alpha-Al2O3 (space group R-3c), Cl on O's site next to Ga on Al's site, charge 0, spin 1/2, about C1 symmetry, nucleus: O with 3 Al at 1.81 to 1.90 Å and 1 Ga at 2.03 Å, 2.03 Å from the atom with the most spin; r²SCAN on HSE06 geometries (remark: this charge is never the stable one); ∫(ρ↑ − ρ↓) dV over the atom's Voronoi cell: 0.117 electrons
zinc-blende SiGe (space group F-43m), Pd on Si's site, an ordered alloy, charge -1, spin 1/2, about C1 symmetry, nucleus: Ge with 4 Si at 2.40 to 2.41 Å, 6.13 Å from the atom with the most spin; DD-PBE0 on HSE06 geometries (remark: not the lowest state that a search found; the ground state is unsure; sensitive to the k-mesh); ∫(ρ↑ − ρ↓) dV over the atom's Voronoi cell: 0.029 electrons